Simulation summary

orthorhombic iron diarsenide in Pnnm, orthorhombic, (010) slab, 8.8 Å film by DFT (PBE) (remark: doubtful) -> work function 4.79 eV
B2 WMo in Pm3̄m, cubic, (110) slab, 13.3 Å film by DFT-LDA -> work function 5.11 eV